Calculated properties

r²SCAN on r²SCAN+rVV10 geometries gives a freestanding HfO₂ membrane with (110) faces and 8 cation layers, derived from the monoclinic P21/c polymorph (each surface carrying 3 added HCl per 38 Å²) (remark: not checked against measurements; sensitive to the arrangement of H) an absolute difference in E_vac between the top and bottom surfaces of 0.01 eV.
r²SCAN+rVV10 gives a freestanding Hf₀.₅Zr₀.₅O₂ membrane with (1̄11) faces and 5 cation layers, derived from the monoclinic P21/c polymorph (hafnium planes alternating with zirconium planes, each surface having 4 oxygen atom(s) per 44 Å² cell replaced with 2 fluorine atoms apiece) (remark: not checked against measurements) an absolute difference in E_vac between the top and bottom surfaces of 0.03 eV and a change in ionization potential relative to the bare film (from the bulk VBM, averaged over both surfaces) of 2.38 eV.